Compound	Symmetry	Case	Functional	Remark	Result
Ba2ZnSbAs	P21/m	at 300 K	r2SCAN+rVV10	-	v_median of heat carriers along the axis of smallest κ 1.0 km s⁻¹; median lifetime of heat-carrying phonons along the direction of lowest thermal conductivity 11 ps
monoclinic Sn4TeSe2S	#10	conduction-band electrons	r2SCAN with spin–orbit coupling	The undoped crystal's own electrons and holes change the coefficient by 10 μV/K or more up to 10²⁰ per cm³ at 300 K, up to 10²⁰ at 600 K and up to 10²⁰ at 900 K, and the second set's often at heavier doping and lower temperature too. Those values, of which some even have their sign reversed, hang on the overlap, and on giving electrons and holes the same relaxation time. r2SCAN can close a real gap. HSE06 gives these bands no gap	S at carrier concentration 1e+18 cm⁻³ and T = 600 K -33 μV K⁻¹; S at carrier concentration 1e+19 cm⁻³ and T = 600 K -41 μV K⁻¹; S at carrier concentration 1e+20 cm⁻³ and T = 600 K -68 μV K⁻¹; S at carrier concentration 1e+21 cm⁻³ and T = 600 K -59 μV K⁻¹
MgPTe3	C2/m	electrons	HSE06 with spin–orbit coupling	-	S at carrier concentration 1e+18 cm⁻³ and T = 300 K -476 μV K⁻¹; S at carrier concentration 1e+19 cm⁻³ and T = 300 K -283 μV K⁻¹; S at carrier concentration 1e+20 cm⁻³ and T = 300 K -127 μV K⁻¹; S at carrier concentration 1e+21 cm⁻³ and T = 300 K -37 μV K⁻¹
dolomite (CaMg(CO3)2)	-	-	DFT-r2SCAN	-	slope of the CB edge energy vs. temperature at room temperature in a fixed cell -0.57 meV/K; zero-point renormalization of the conduction band minimum at fixed lattice parameters -497 meV; phonon-induced CBM shift at room temperature in a fixed cell -587 meV